r²SCAN+rVV10 predicts that orthorhombic In₂Ga₃As₃S₃ in Pmm2 has a V/N of 24.5 Å³ per atom. DFT (r2SCAN) predicts that PbZrO4 in P21212 (no spin) has a V/N of 12.8 Å³ per atom. DFT (r2SCAN) gives orthorhombic Hf₂Ag₂Au in Cmcm a V/N of 18.7 Å³ per atom. r²SCAN+rVV10 gives triclinic ZnSnF₄ in P1̄ a V/N of 13.2 Å³ per atom. DFT (r2SCAN) gives monoclinic Sc₅BiSb₄ in C2/m a V/N of 25.8 Å³ per atom. DFT (r2SCAN) gives cubic Cd₆GeO₈ in Fm3̄m a V/N of 13.2 Å³ per atom. DFT (r2SCAN) gives orthorhombic In₂HfO₅ in Pnma a V/N of 12.8 Å³ per atom. DFT (r2SCAN) predicts that orthorhombic Pd₅Zn₂P in Pmc2₁ (non-spin-polarized) has a V/N of 14.3 Å³ per atom. r²SCAN+rVV10 predicts that monoclinic Tb₅GeTe₄ in C2/m has a V/N of 28.5 Å³ per atom. r²SCAN+rVV10 predicts that BaBi2O4 in C2/m has a V/N of 18.8 Å³ per atom. DFT (r2SCAN) predicts that CaC6 in P63/mmc has a V/N of 10.3 Å³ per atom. DFT (r2SCAN) predicts that orthorhombic Ga₂AlN₃ in Cmc2₁ has a V/N of 11.1 Å³ per atom.